DFT results

Compound	Symmetry	Case	Method	Result
orthorhombic K2MoNb2O6	Amm2, orthorhombic	-	DFT-HSE06	theoretical minimum direct energy gap 1.90 eV
Mg2PtGa	P63/mmc	(10-11) surface	DFT-r2SCAN	electron work function 3.40 eV
HgTi2S4	P2/m	-	DFT-r2SCAN	magnetic moment per atom 0.00 Bohr magnetons per atom
trigonal Ni3ReTe8	P-3m1, trigonal	-	DFT-r2SCAN	shear modulus of elasticity 15 GPa; Young's modulus of elasticity 40 GPa